With PBEsol, we obtain for the (010) face of orthorhombic TaNbAu2 in Cmm2, no. 35 (4.2 Å film) a surface energy γ of 1.87 J m⁻². Calculations on the (110) face of tetragonal MgSc2Co in P4/mmm, no. 123 (8.8 Å film) with WC (remark: doubtful: it includes the strain energy of another functional's geometry) yield a surface energy γ of 1.33 J m⁻². With EAM (force field), we obtain for the (110) face of cubic TiMo2Al in F-43m, no. 216 (6.6 Å film) a surface energy γ of 1.53 J m⁻². With r2SCAN+D3(BJ), we obtain for the (010) face of monoclinic Ga2Si2O7 in P21/c, no. 14 (14.1 Å film) a surface energy γ of 1.34 J m⁻². With mBEEF, we obtain for the (010) face of orthorhombic CoPS in Pmn21, no. 31 (13.1 Å film) (remark: doubtful: it includes the strain energy of another functional's geometry) a surface energy γ of 1.49 J m⁻². Calculations on the (100) face of tetragonal CsCuF3 in I4/mcm, no. 140 (6.5 Å film) with PET-MAD-S 1.6 (machine-learned potential) yield a surface energy γ of 0.32 J m⁻². Calculations on the (11-20) face of trigonal Ru3Co2Ni in P3m1, no. 156 (7.9 Å film) with r2SCAN (remark: doubtful) yield a surface energy γ of 2.77 J m⁻². With PBEsol, we obtain for the (100) face of orthorhombic TaMo3CN in Imm2, no. 44 (8.5 Å film) a surface energy γ of 2.35 J m⁻². Calculations on the (11-20) face of trigonal ScPbIO6 in P312, no. 149 (8.1 Å film) with HSE06 (remark: doubtful: it includes the strain energy of another functional's geometry) yield a surface energy γ of 0.99 J m⁻². With optPBE-vdW, we obtain for the (010) face of orthorhombic Ag5Cu4 in Fmmm, no. 69 (4.0 Å film) (remark: doubtful: it includes the strain energy of another functional's geometry) a surface energy γ of 1.10 J m⁻². Calculations on the (110) surface of V3Al in Fm-3m (4.2 Å film) with vdW-DF-C09 (remark: doubtful: it includes the strain energy of another functional's geometry) yield a surface energy γ of 2.54 J m⁻². Calculations on the (010) face of monoclinic Cd4HgS4Te in Cm, no. 8 (4.2 Å film) with PET-MAD-S 1.6 (machine-learned potential) yield a surface energy γ of 0.31 J m⁻². With SevenNet-0 (machine-learned potential), we obtain for the (100) surface of CaHOF in Pmn21 (10.6 Å film) a surface energy γ of 0.73 J m⁻². Calculations on the (10-10) face of hexagonal Cs3AuO in P63/mmc, no. 194 (20.1 Å film) with PBEsol yield a surface energy γ of 0.08 J m⁻². Calculations on the (100) face of tetragonal LaRu2GeP in I4mm, no. 107 (4.1 Å film) with PET-OMat-S (machine-learned potential) yield a surface energy γ of 1.60 J m⁻². Calculations on the (110) face of monoclinic Cd2SnO4 in C2/m, no. 12 (12.5 Å film) with PBEsol (remark: doubtful: the cells may differ in a second way, such as a distortion that only some of them made, so their differences needn't come from the stated change) yield a surface energy γ of 0.54 J m⁻².